First-principles data

| formula | symmetry | theory | result |
|---|---|---|---|
| Hf2ZrInB | P4/mmm | r²SCAN | Hf-5d N(EF) per eV per Hf atom 0.74; Zr-4d N(EF) per eV per Zr atom 0.77; In-5s N(EF) per eV per In atom 0.001; In-5p N(EF) per eV per In atom 0.015; B-2p N(EF) per eV per B atom 0.083 |
| S3 Sn4 Te1 | Pmn2_1 | r2SCAN+rVV10 | average QTAIM charge of Sn 0.94 e; average QTAIM charge of Te -0.69 e; average QTAIM charge of S -1.03 e |
| BaZnGa3 | I-4m2 | r²SCAN | unsigned quadrupole coupling constant (QCC) of Zn 11.7 MHz; max. NQR freq. (Zn) 3.52 MHz |
| YAu4Zn6 | P-6m2 | r²SCAN | shear modulus G 14.6 GPa; modulus of elasticity in tension 42.0 GPa; transverse contraction ratio 0.44; mass density 11 g/cm3; bulk modulus (K) 107 GPa; universal anisotropy 0.42 |